DFT results

optB88-vdW run on Co2ZnSn [Fm-3m], +2.4% biaxial strain in the (110) plane, other dimensions held finished: magnetization M = 0.1 μB/atom
DFT-PBEsol run on ZrHfFe2Mn2Si4 [C222], +5.4% shear deformation between [010] and [001] finished: magnetization M = 0.6 μB/atom